compound & symmetry & functional & cell volume per atom [Å³/atom] \\
\hline
Cu3 Ni1 & No. 47 & MS1 & 11.0 \\
Ga2 Ge3 La4 Si3 & No. 5 & HSE06 & 22.8 \\